Crystal; Space group; System; Functional; Remark; Result
Y2Pt3AuAl4; P-4m2; neutral gold on the yttrium site, 30-atom supercell, elemental reference states; vdW-DF2; doubtful: it includes the strain energy of another functional's geometry; formation energy 2.31 eV
CaAu2Al; R-3m; -; SG4; -; density of states within about 0.4 eV of the Fermi level 0.449 states/eV per atom
(110)-oriented TiV2 surface; I4/mmm; 10.7 Å thin film; r²SCAN+D3(BJ)-ATM; -; surface energy 2.66 J/m²
Pb4ZnCdSn2Te8; I4/mmm; -; DFT-HSE06; doubtful: it includes the strain energy of another functional's geometry; formation energy -0.34 eV per atom
Ag2ZnGeSe4; I-4; gallium-for-germanium substitution, 1/5 substitution; DFT-r2SCAN; -; "lattice constant a 5.994 Å; lattice constant c 11.02 Å; mean distance from the doped site to its 4 nearest neighbours 2.413 Å; change in volume per atom -0.290 %"
Zn4Al3; P63/m; (0001) surface, 9.2 Å film; HSEsol; -; work function 3.92 eV
(110)-oriented Ba2LaRhO6 surface; Fm-3m; 9.0 Å thin film; r²SCAN+D3(BJ); doubtful: it includes the strain energy of another functional's geometry; surface energy 1.33 J/m²
(010)-oriented ZrCoSi surface; Pnma; 5.7 Å thin film; PET-OMat-S (machine-learned potential); -; surface energy 2.21 J/m²
Cu4TiTe4; I-42m; neutral titanium vacancy defect, 36-atom supercell, elemental reference states; r²SCAN+D3(BJ); -; formation energy 3.19 eV
Sc5As4S; I4/m; Sb substituting for As, 1 in 16; DFT-r2SCAN; -; "lattice constant a 8.612 Å; lattice constant c 5.449 Å; mean distance from the doped site to its 6 nearest neighbours 2.824 Å; change in volume per atom 1.246 %"
Pu5Os3; C2/c; hafnium-for-plutonium substitution (6-fold site), 1/20 substitution; DFT-PBEsol; -; "density of states within about 0.4 eV of the Fermi level 2.745 states/eV per atom; spin polarisation near the Fermi level 75.40 %; net spin moment of the cell 91.24 μB; largest spin moment on one atom 4.563 μB"
(101)-oriented V5Mo4Rh surface; P4/mmm; 11.9 Å thin film; DFT-PBEsol; -; density of states within about 0.2 eV of the Fermi level 1.020 states/eV per atom
(101)-oriented Sr3Au2Sn surface; P4/mmm; 10.8 Å thin film; DFT-r2SCAN; -; density of states within about 0.2 eV of the Fermi level 0.473 states/eV per atom
Ba3CaGe2O8; P-3m1; chlorine-for-oxygen substitution (2-fold site), 1/16 substitution; DFT-HSE06; -; "lattice constant a 5.900 Å; lattice constant c 8.085 Å; mean distance from the doped site to its nearest neighbour 2.808 Å; change in volume per atom 7.876 %"
PdIn2; Fm-3m; -; TM; -; theoretical band gap 0.00 eV
Sc3Ru3BP2; P-62m; -; r²SCAN+SOC; doubtful: it includes the strain energy of another functional's geometry; formation energy -1.16 eV per atom
Sc6WSb2; P31m; yttrium-for-scandium substitution (11-fold site), 1/18 substitution; DFT-r2SCAN; -; substitution energy -0.23 eV
Mg3Sn5O8; Cmm2; ultrathin sheet, 2 layers thick; r²SCAN+rVV10; doubtful; ionization potential 4.97 eV
Y4Au3Zn; P4/mmm; -; r²SCAN+SOC; -; density of states within about 0.4 eV of the Fermi level 0.597 states/eV per atom
TiIrCuAl; F-43m; -; HISS+SOC; -; theoretical band gap 0.00 eV
TiIr2RhAl4; R-3m; Ge substituting for Al (8-fold site), 1 in 16; DFT-HSE06; "not the ground state; doubtful: the cells may be in different spin or electronic states, so their differences needn't come from the stated change"; "density of states within about 0.4 eV of the Fermi level 0.266 states/eV per atom; spin polarisation near the Fermi level 6.69 %; net spin moment of the cell 2.456 μB; largest spin moment on one atom 0.712 μB"
(100)-oriented tetragonal Sr2CoOsO6 surface; -; 11.0 Å thin film; DFT-r2SCAN; doubtful: the run may have ended in a false, metastable or unconverged electronic or spin state; electron affinity 4.54 eV
ordered Cd0.125Zn0.875S; Pm; phosphorus-for-sulfur substitution (site 6 of 8), 1/16 substitution; r²SCAN+D4; -; substitution energy 2.58 eV
Mg3Au2In; Pmc21; neutral indium vacancy defect, 24-atom supercell, elemental reference states; DFT-HSE06; doubtful: it includes the strain energy of another functional's geometry; formation energy 0.78 eV
Pd3NiZn2; Cmmm; -; DFT-PBEsol; -; formation energy -0.37 eV per atom
ScCo2In; P4/mmm; neutral Co vacancy, 32-atom cell; DFT-r2SCAN; -; density of states within about 0.4 eV of the Fermi level 0.516 states/eV per atom
Sr4AuN2I; R-3m; selenium-for-iodine substitution, 1/4 substitution; DFT-r2SCAN; -; "theoretical widest gap near the Fermi level 0.792 eV; theoretical gap between filled and empty levels 0.000 eV"
ordered InSe0.75S0.25; R3m; neutral indium on the selenium site (site 1 of 3), 32-atom supercell, elemental reference states; DFT (LDA); doubtful: it includes the strain energy of another functional's geometry; formation energy 2.52 eV
Mg3Zn3SeO5; R32; -; DFT-r2SCAN; -; formation energy -1.91 eV per atom
(100)-oriented NiTaO4 surface; I41md; 9.8 Å thin film; DFT-r2SCAN; -; electron affinity 7.13 eV
Hf2VAuC; P4/mmm; -; DFT-r2SCAN; doubtful: two programs disagree under PBEsol; largest spin moment on one atom 1.296 μB
(11-20)-oriented ordered MgSe0.5Te0.5 surface; R3m; 15.3 Å thin film; revTPSS; doubtful: it includes the strain energy of another functional's geometry; surface energy 0.35 J/m²